DFT results

adsorbate-free cubic-phase TaN(100) with structural distortion, surface Ta atom (bonded to 5 N, and to Cl of the adsorbate; 0.6 Å below the adsorbate-free surface's top heavy atom) beside the adsorbed product of the step MoO2Cl2 → MoO2Cl* + Cl*, coverage 0.65 per nm²
functional: r2SCAN+rVV10
remark: the thin slab distorts; the surface is metastable, as it has a lower form; the program warned about the relaxation's electronic state; the product may have lower forms
shortest Ta–N bond length: 2.15 Å
Ta-N bond length (max): 2.33 Å
distance from surface Ta to the bonded Cl atom of the adsorbate: 2.37 Å